Computed values

At the HSE06 ΔSCF on r²SCAN+rVV10 geometries level, an S atom (in CH3O3S; bonded to 3 O and C) of reacted MeSO3H (split into CH3O3S (on Hf) and H (on O)) on hydroxylated monoclinic HfO2(-111), with 2.3 terminal OH and 2.3 bridging OH per nm² (coverage 0.76 per nm²) (remark: its lab check passed, but had no case like this; other products may be lower) shows a core-level S 2p3/2 binding energy (from the vacuum level of the adsorbate-free surface, calibrated to one measured line) of 173.60 eV.
At the r²SCAN ΔSCF on r²SCAN+rVV10 geometries level, an S atom (bonded to 2 H, and to Ru of the surface) of intact adsorbed H2S on Ru(0001) with a quarter monolayer of atomic oxygen adsorbed at hcp hollows in a (2×2) arrangement (surface concentration Γ = 0.99 nm⁻²) shows a core-level S 2p3/2 binding energy (from the Fermi level, calibrated to one measured line) of 163.76 eV.
According to r²SCAN ΔSCF on r²SCAN+rVV10 geometries, an S atom (in OS; bonded to O, and to 2 Ir of the surface) of reacted SOCl2 (split into OS (on Ir) and 2 × Cl (on Ir)) on adsorbate-free Ir(111) (surface concentration Γ = 0.98 nm⁻²) (remark: other products may be lower) has a core-level S 2p3/2 binding energy (from the Fermi level, calibrated to one measured line) of 163.36 eV.
According to PBEsol ΔSCF on r²SCAN+rVV10 geometries, an S atom (in C2H5S; bonded to C, and to 3 Mo of the surface) of the adsorbed product of the step EtSH → SEt* + H* (EtSH dissociates at a bond to H) on adsorbate-free Mo(110) (surface concentration Γ = 0.89 nm⁻²) (remark: its lab check passed, but had no case like this; the product may have lower forms) has a core-level S 2p3/2 binding energy (from the Fermi level, calibrated to one measured line) of 162.86 eV.
At the r²SCAN ΔSCF on r²SCAN+rVV10 geometries level, an S atom (bonded to 2 C) of intact adsorbed thiophene on bare α-Al2O3(0001) (coverage 0.73 per nm²) (remark: its lab check passed, but had no case like this) shows a core-level S 2p3/2 binding energy (from the vacuum level of the adsorbate-free surface, calibrated to one measured line) of 169.96 eV.